{"compound": "4H-silicon carbide", "system": "Cl at the C position complexed with an interstitial O atom, 4H polytype, charge +1, on the C site with 4 Si at 1.89 Å, atom: Cl with 2 Si at 2.04 to 2.10 Å and 1 O at 2.23 Å, part of the defect", "method": "PBEsol ΔSCF on r2SCAN geometries", "remark": "such values missed their lab check, which had only other elements", "ΔEB(Cl 2p) relative to Cl_C (q = +3) [eV]": -2.44}
{"compound": "monoclinic ZrO2", "space_group": "P21/c", "system": "Cl on O's site next to interstitial O, charge +1, on the O site with 3 Zr at 2.05 to 2.16 Å, atom: Cl with 4 Zr at 2.45 to 2.93 Å and 10 O at 2.59 to 3.10 Å, part of the defect", "method": "HSE06 ΔSCF on r2SCAN geometries", "remark": "such values missed their lab check, which had only other elements", "ΔEB(Cl 2p) relative to Cl_O (q = +1) [eV]": -0.11}
{"compound": "diamond cubic silicon", "system": "substitutional Te impurity complexed with an interstitial Cl atom, charge +1, atom: Cl with 1 Si at 2.07 Å and 1 Te at 2.73 Å, part of the defect", "method": "r2SCAN ΔSCF", "remark": "such values missed their lab check, which had only other elements; one k-point can split like atoms by about 0.3 eV", "Cl 2p core-level binding energy shift relative to interstitial Cl in charge state +1 [eV]": -1.18, "initial-state term of ΔEB(Cl 2p) (reference: interstitial Cl, defect charge +1) [eV]": -1.24, "core-hole screening contribution to the Cl 2p binding-energy shift with respect to the chlorine interstitial with charge +1 [eV]": 0.06}
{"compound": "α-alumina", "space_group": "#167", "system": "Cl at the O position complexed with interstitial O, charge -1, atom: Cl with 4 Al at 2.12 to 2.44 Å and 6 O at 2.56 to 2.72 Å, part of the defect", "method": "HSE06 ΔSCF on r2SCAN geometries", "remark": "such values missed their lab check, which had only other elements", "ΔEB(Cl 2p) relative to Cl_O (q = +1) [eV]": -1.03}
{"compound": "monoclinic gallium oxide", "system": "C at the O position complexed with Cl at the O position, charge -1, on the O site with 4 Ga at 1.87 to 2.07 Å and the O site with 3 Ga at 1.84 to 1.94 Å, atom: Cl with 3 Ga at 2.20 to 2.50 Å and 2 O at 2.79 Å, part of the defect", "method": "HSE06 ΔSCF on r2SCAN geometries", "remark": "such values missed their lab check, which had only other elements", "ΔEB(Cl 2p) relative to Cl_O (q = +1) [eV]": -1.29}